First-principles data

1. InGaZnO₄ with an amorphous structure, O atom (bonded to 2 In and 1 Ga; to 2 In and 2 Ga without the defect; 3.27 Å from the defect) at an O vacancy (charge +2; the missing O was bonded to 1 Ga and 3 Zn; nearest metals Zn at 2.1 Å, Zn at 2.6 Å, Zn at 2.7 Å, Ga at 2.9 Å and In at 3.5 Å): LAK on r2SCAN geometries (remark: such values missed their lab check; a learned potential made the glass) ¹⁷O quadrupolar coupling constant C_Q 4.15 MHz